Task: estimate the r2SCAN result for Ni at the coincidence interface of Cu(111) with Ti-terminated TiN(111) (substituting on the most compressed Cu site, one solute atom per 0.66 nm², matched at 4:3 surface cells, rotated by 30°, TiN strained by -2.4% and -2.4%) (remark: not checked against measurements; an idealized interface, with no sites tried inside the TiN).
Answer: segregation energy relative to a substitutional site in bulk Cu (negative = favorable segregation) -0.01 eV